First-principles data

crystal	space group	system	method	result
Y2PtSi3	P6/mmm	Zr substituting for Y (next to 12 Si), 1 in 8	LDA	electronic DOS in a window of about ±0.4 eV centered on the Fermi energy 0.332 states/eV per atom
MgPtPd4(100) slab	Cmmm	7.8 Å film	GGA-PBEsol	electron work function 4.81 eV